Computed values

Compound; Case; Theory; Remark; Result
amorphous In-Ga-Zn oxide (In:Ga:Zn = 1:2:1); "Ga atom (bonded to 4 O; 3.33 Å from the defect) at an O vacancy holding one H (charge -1; as H on metal; the missing O was bonded to 1 In and 2 Ga; nearest metals Ga at 1.9 Å, In at 2.0 Å, Ga at 2.5 Å, Zn at 2.7 Å and In at 3.1 Å)"; r2SCAN meta-GGA; "such values missed their lab check; a learned potential made the glass; metals trap two of the electrons, and in HSE06 such forms are almost never as stable as charge +1; includes a lasting rearrangement of the glass"; "C_Q (e²qQ/h) of ⁷¹Ga 18.4 MHz; η_Q 0.66"
amorphous 1:4:1 indium-gallium-zinc oxide; "Ga atom (bonded to 5 O; 3.53 Å from the defect) at an O vacancy holding one H (charge +1; as H on metal; the missing O was bonded to 1 In, 2 Ga and 1 Zn; nearest metals Ga at 1.8 Å, Zn at 2.1 Å, Ga at 2.3 Å, In at 2.4 Å and Ga at 3.5 Å)"; r2SCAN meta-GGA; "such values missed their lab check; a learned potential made the glass"; "C_Q (e²qQ/h) of ⁷¹Ga 11.4 MHz; η_Q 0.28"
low-density amorphous InGaZnO4 (5.24 g/cm³); "Ga atom (bonded to 4 O; 3.28 Å from the defect) at an O vacancy holding one H (charge -1; as H on metal; the missing O was bonded to 1 In, 1 Ga and 1 Zn; nearest metals Ga at 1.5 Å, Zn at 1.7 Å, In at 2.3 Å, Zn at 3.0 Å and Zn at 3.3 Å)"; r2SCAN meta-GGA; "such values missed their lab check; a learned potential made the glass; it may ionize in a larger cell; metals trap two of the electrons, and in HSE06 such forms are almost never as stable as charge +1; the sign means little, as η is near 1"; "C_Q (e²qQ/h) of ⁷¹Ga 10.4 MHz; η_Q 0.94"
a-In-Ga-O (cation ratio In:Ga = 1:2); "Ga atom (with a share of the trapped electrons; neighbours O at 1.89, 1.91 and 2.04 Å; nearest metal In at 2.59 Å; 2.1 Å from the defect) at an O vacancy (charge 0; the missing O was bonded to 3 In and 1 Ga; nearest metals In at 1.7 Å, Ga at 2.1 Å, In at 2.3 Å, In at 2.4 Å and Ga at 3.0 Å)"; r2SCAN meta-GGA; "such values missed their lab check; a learned potential made the glass; the sign means little, as η is near 1"; "C_Q (e²qQ/h) of ⁷¹Ga -22.9 MHz; η_Q 0.94"
amorphous In-Ga-Zn oxide (In:Ga:Zn = 1:1:4); "Ga atom (bonded to 4 O; 2.83 Å from the defect) at interstitial H (charge +1; as a hydroxyl; nearest metals Zn at 2.4 Å, Ga at 2.4 Å, Zn at 2.6 Å, In at 2.7 Å and Ga at 2.8 Å)"; HSE06 on r2SCAN geometries; "such values missed their lab check; a learned potential made the glass; includes a lasting rearrangement of the glass"; C_Q (e²qQ/h) of ⁷¹Ga 17.5 MHz
amorphous 3:2:1 indium-gallium-zinc oxide; "Ga atom (bonded to 5 O; 3.99 Å from the defect) at interstitial H (charge -1; as a hydroxyl; nearest metals Ga at 2.5 Å, In at 2.7 Å, In at 2.9 Å, In at 2.9 Å and In at 3.0 Å)"; r2SCAN meta-GGA; "such values missed their lab check; a learned potential made the glass; it may ionize in a larger cell; metals trap two of the electrons, and in HSE06 such forms are almost never as stable as charge +1; includes a lasting rearrangement of the glass"; "C_Q (e²qQ/h) of ⁷¹Ga 17.8 MHz; η_Q 0.64"
amorphous 1:3:6 indium-gallium-zinc oxide; Ga atom (bonded to 4 O at 1.82 to 1.91 Å), quenched sample no. 6, free of defects; r2SCAN meta-GGA; "such values missed their lab check; a learned potential made the glass"; "C_Q (e²qQ/h) of ⁷¹Ga 18.3 MHz; η_Q 0.81"
amorphous 2:3:1 indium-gallium-zinc oxide; Ga atom (bonded to 5 O at 1.88 to 2.01 Å), quenched sample no. 8, free of defects; HSE06 on r2SCAN geometries; "such values missed their lab check; a learned potential made the glass; the sign means little, as η is near 1"; C_Q (e²qQ/h) of ⁷¹Ga 10.3 MHz